When the scandium gallium aluminum nitride ScGaAl2N4 (space group R3m) ((0001)-plane biaxial strain: +1.5%) is calculated with r2SCAN, the unit cell dimension a is 3.241 Å, the lattice parameter c is 31.48 Å, the mass per unit volume is 3.908 g/cm³, the average distance from each atom to its closest neighbor is 1.938 Å, the minimum first-shell coordination distance d_min of Sc is 2.039 Å and the maximum first-shell Sc–neighbour separation r_max is 2.129 Å.